We ran r2SCAN with a full core hole on an O atom (of a hydroxyl; neighbours In at 2.13 Å (which has 6 O), In at 2.13 Å (5 O); H at 0.982 Å; 0.98 Å from the defect) at interstitial H (charge +1; as a hydroxyl; nearest metals Ga at 2.4 Å, In at 2.7 Å, In at 2.8 Å, Ga at 3.1 Å and Ga at 3.3 Å) in amorphous In-Ga-O with In:Ga = 1:1 (broadened by 1 eV, energy scale aligned to the experimental peak of ZnO) (remark: such values missed their lab check; a learned potential made the glass) and found that its onset of the O K-edge absorption (where the cross-section reaches 0.25 Mb) is 533.22 eV, its centroid of the O K-edge absorption (over 528 to 548 eV) is 539.31 eV, its peak energy of the O K-edge absorption (1st of 2 peaks) is 537.5 eV and its peak energy of the O K-edge absorption (2nd of 2 peaks) is 539.4 eV.
When the reaction O-H* + PH2(tBu) → O-PH(tBu)* + H2 (PH2(tBu) = (tert-butyl)phosphine) on amorphous SiO$_{2}$ with 4.1 OH/nm² (1.45 nm² surface unit cell, gas-phase pressure of 10 Pa) is calculated with transition-state theory on rev-vdW-DF2//r2SCAN+rVV10 (remark: this method missed its lab check on sticking probabilities; one patch of a glass that a learned potential made; the slab has a lower form; with estimated vibrations), the log10 of the net rate per site in s⁻¹, ignoring competing reactions (150 °C) is -23.7, the log10 of the net rate per site in s⁻¹, ignoring competing reactions (250 °C) is -19.4, the log10 of the net rate per site in s⁻¹, ignoring competing reactions (350 °C) is -16.5 and the log10 of the net rate per site in s⁻¹, ignoring competing reactions (450 °C) is -14.4.
We ran r2SCAN+rVV10//rev-vdW-DF2 on an adlayer of atomic O on Si-terminated NbSi2(10-12) (1.53 nm² cell) (remark: not checked against measurements) and found that its mean formation energy per adsorbate (0.7 per nm², against O2(g)) is -3.95 eV.
We ran PBEsol on ZrTe (P-6m2) (r2SCAN structure) (remark: its Fermi surface is small, so slight doping could change this greatly) and found that its ballistic conductance per area (across the (0001) plane) is 0.0444 ×10¹⁵ S/m², its ballistic conductance per area (across the (10-10) plane) is 0.0419 ×10¹⁵ S/m², its ballistic conductance per area (across the (11-20) plane) is 0.0421 ×10¹⁵ S/m² and its ballistic conductance per area (across the (10-11) plane) is 0.0466 ×10¹⁵ S/m².
When the C11b WSi2(110) / one sheet of graphene / C11b WSi2(110) junction (listed bottom to top, matched 4:13:4 in surface cells, largest strain 1.2%, twist angles 16° then 16° between close-packed rows of neighbouring layers, using the sheet's zigzag rows) is calculated with PBEsol + Landauer transport (remark: the same calculation in r2SCAN missed its lab check on sharp joins of pure metals; an idealized interface; sensitive to the cell, as the crystal has few channels; a lower structure may exist), the specific resistance is 24.8 fΩ m², the mean electron reflection probability is 77.7 % and the Landauer conductance per area is 0.03128 ×10¹⁵ S/m².
We ran rev-vdW-DF2 on Mo(NH)F$_{4}$_ads → MoF$_{4}$_ads + NH_ads on Mo$_{2}$N(001) (β phase, Mo/N surface termination) (remark: this method missed its lab check) and found that its activation barrier from the adsorbed reactant is 1.54 eV.
When an O atom (bonded to 2 In and 1 Ga; 3.93 Å from the defect) at an O vacancy holding two H (charge +2; as one H on metal and a hydroxyl; the missing O was bonded to 1 In and 2 Ga; nearest metals Ga at 1.8 Å, In at 2.1 Å, Ga at 2.2 Å, In at 3.3 Å and Ga at 3.6 Å) in amorphous In-Ga-O with In:Ga = 1:2 is calculated with r2SCAN (remark: such values missed their lab check; a learned potential made the glass; the structure isn't a minimum in HSE06), the quadrupole coupling C_Q of ¹⁷O is 6.05 MHz and the field-gradient asymmetry η is 0.62.
When HF on the bare rhodium (111) surface (associative (non-dissociative) adsorption at 1.01 nm⁻²) is calculated with r2SCAN+rVV10, the net Bader charge on the adsorbate is -0.04 e and the work function change on adsorption is 0.05 eV.
When the cleavage of the Si–N bond by aqueous F⁻ in the Si(CH$_{3}$)(NH$_{2}$)$_{2}$-NHSiH$_{3}$ cluster model of SiCN (extra explicit waters: 3, etchant: 1 M, mechanism: associative) is calculated with ωB97M-V/SMD//B3LYP-D4 (remark: this method missed its lab check; ωB97M-V's Si-N barriers are far below those from measured etch rates), the Gibbs energy barrier at 25 °C (largest rise from the reactants or any minimum reached first) is 91.3 kJ/mol, the log10 of the Eyring rate per bond in s⁻¹ (25 °C, 1 mol/L of etchant) is -3.2 and the log10 of the second-order Eyring rate constant per bond in L mol⁻¹ s⁻¹ (25 °C, dilute limit) is -3.2.
We ran LAK on r2SCAN geometries on an O atom (bonded to 2 In, 1 Ga and 1 Zn; 2.83 Å from the defect) at interstitial H (charge -1; as H on metal; nearest metals In at 1.8 Å, Ga at 2.6 Å, Zn at 2.7 Å, Zn at 2.7 Å and In at 2.7 Å) in amorphous In-Ga-Zn-O (In:Ga:Zn = 2:1:1) (remark: such values missed their lab check; a learned potential made the glass; usually not the lowest form at this charge; includes a lasting rearrangement of the glass) and found that its quadrupole coupling C_Q of ¹⁷O is 3.85 MHz.
We ran optB88-vdW on rev-vdW-DF2 geometries on an ordered monolayer of the carboxylic acid C13H23F3O2 (R-COOH → RCOO* + H*, R = 12,12,12-trifluorododecyl, H* on a surface anion) on pristine (0001) face of the α polymorph of Al$_{2}$O$_{3}$ (2-molecule cell, 3.41 molecules/nm²) (remark: this kind of calculation missed its lab check; such changes were mostly too negative) and found that its change in work function on coating (the step in the vacuum level, with no band bending) is 0.46 eV.
When Pt(MeCp)Me3 adsorbed on Ge(100)-(2×1), with one H on each dimer atom (associative (non-dissociative) adsorption at 0.78 nm⁻²) is calculated with r2SCAN+rVV10, the net Bader charge on the adsorbate is -0.02 e and the vacuum level shift on adsorption is -0.21 eV.
When the etch step (*Si)2CF2 + HF(g) → (*Si)CHF2 + *SiF (HF breaking the C-Si back bond; once the site has reacted with 1 F2; C in place of the reacting Si atom) on F/Si(100)-(2×1) with F-Si-Si-F dimers (supercell cross-section 1.18 nm²) is calculated with r2SCAN+rVV10 (remark: its k-points omit Γ, so the gap may be too wide), the highest occupied level of the slab (before the step, relative to vacuum) is -6.80 eV and the lowest unoccupied level of the slab (before the step, relative to vacuum) is -5.35 eV.
We ran r2SCAN on r2SCAN+rVV10 geometries on a surface N atom (bonded to H and Si, and to Hf of the adsorbate; accepting an H bond from N, donating an H bond to N; 0.1 Å above the adsorbate-free surface's top heavy atom) beside the adsorbed product of the step N-Hf(C5H5)(NMe2)2* + N2H4 → N-Hf(C5H5)(NMe2)(NHNH2)* + HNMe2 (earlier: HfCp(NMe2)3 binds at N-H and loses NMe2 as HNMe2) on NH$_{2}$- and NH-covered beta-phase Si$_{3}$N$_{4}$(0001) (6.0 and 6.0 per nm², respectively) (at a coverage of 0.67/nm²) (remark: the product may have lower forms) and found that its Bader charge of N (ground state) is -1.81 e and its Bader charge of N (with the core hole, counting its charge) is -1.49 e.
When the reaction MoCp2H2 → MoH2(C5H5)* + C5H5* (MoCp2H2 = bis(cyclopentadienyl)dihydridomolybdenum) at a full inhibitor layer of acetic acid (bound by AcOH → C2H3O2* + ½ H2; 5.6 per nm²) on clean TiN (100) facet (1.78 nm² surface unit cell, gas-phase pressure of 10 Pa) is calculated with transition-state theory on optB88-vdW//r2SCAN+rVV10 (remark: not checked against measurements; from a constrained structure, not a true saddle; the final products' energy is unknown; with estimated vibrations), the log10 of the net rate per site in s⁻¹, ignoring competing reactions (150 °C) is -49.5, the log10 of the net rate per site in s⁻¹, ignoring competing reactions (250 °C) is -40.2 and the log10 of the net rate per site in s⁻¹, ignoring competing reactions (350 °C) is -33.8.
We ran r2SCAN+rVV10 with HSE06 band edges + a hydrogenic model with r2SCAN's band mass on interstitial Al in γ-InSe (R3m) (in the growth that favours it most, with chemical potentials relative to the elements of -0.72 eV for Al) (remark: a lower state may be missing; not checked against measurements) and found that its formation energy with Fermi level at valence band top (charge 0) is 1.87 eV.